r²SCAN+rVV10 gives Pmn21-HfO2 (polar orthorhombic) as a freestanding (110) slab 5 cation layers thick (indices for (a, b, c) = (3.4, 5.1, 3.8) Å, 4 H2O(ads) per 47 Å² on each side) (remark: not checked against measurements) a mean effective coordination number CN_eff for cation plane 1 from the top surface and its counterpart from the bottom surface of 6.6, a mean effective coordination number CN_eff for cation plane 2 from the top surface and its counterpart from the bottom surface of 6.7 and a mean effective coordination number CN_eff for cation plane 3 from the top surface and its counterpart from the bottom surface of 6.7.